Calculated properties

## clean NiSi(010) slab (Miller indices referred to the Pnma cell with b shortest), Si atom (bonded to 3 H and N, and to 2 Ni of the surface) of intact adsorbed SiH3(NMe2), areal coverage of 0.89 per square nanometer
r2SCAN ΔSCF on r2SCAN+rVV10 geometries results
remark: not checked against measurements; the thin slab distorts; the surface is metastable, as it has a lower form
core-level Si 2p3/2 binding-energy shift (relative to Si bonded to 3 H and N in gaseous SiH3(NMe2), after adding the adsorbate-free surface's work function): -0.95 eV
initial-state part of the Si 2p3/2 shift (relative to Si bonded to 3 H and N in gaseous SiH3(NMe2), after adding the adsorbate-free surface's work function): 2.17 eV
final-state (screening) part of the Si 2p3/2 shift (relative to Si bonded to 3 H and N in gaseous SiH3(NMe2), after adding the adsorbate-free surface's work function): -3.12 eV

## clean ($\bar{1}$11)-oriented monoclinic HfO$_{2}$ surface, Si atom (in Cl2Si; bonded to 2 Cl, and to 2 O of the surface) of the adsorbed product of the step SiCl3* → SiCl2* + Cl* (earlier: Si2Cl6 dissociates at its bond to SiCl3; SiCl3 = trichlorosilyl), areal coverage of 0.76 per square nanometer
PBEsol ΔSCF on r2SCAN+rVV10 geometries results
remark: not checked against measurements; the product may have lower forms
core-level Si 2p3/2 binding-energy shift (relative to Si bonded to 3 Cl and Si in gaseous Si2Cl6): -0.96 eV

## gaseous dichlorodimethylsilane (SiMe2Cl2), Si atom (bonded to 2 C and 2 Cl), free molecule
CCSD(T) with a fixed core hole on r2SCAN+rVV10 geometries results
core-level Si 2p3/2 binding-energy shift (relative to Si bonded to 4 H in gaseous SiH4): 0.91 eV

## bare β-Si3N4(0001), Si atom (bonded to 3 C and N; Si-C 1.85 to 1.89 Å, Si-N 1.89 Å) of intact adsorbed SiMe3(NHSiMe3), coverage 0.67 per nm²
r2SCAN ΔSCF on r2SCAN+rVV10 geometries results
remark: not checked against measurements; the surface is metastable, as it has a lower form; at best metastable, as a reacted form is lower
core-level Si 2p3/2 binding-energy shift (relative to Si bonded to N and 3 C in gaseous SiMe3(NHSiMe3)): 1.40 eV
initial-state part of the Si 2p3/2 shift (relative to Si bonded to N and 3 C in gaseous SiMe3(NHSiMe3)): 2.52 eV
final-state (screening) part of the Si 2p3/2 shift (relative to Si bonded to N and 3 C in gaseous SiMe3(NHSiMe3)): -1.12 eV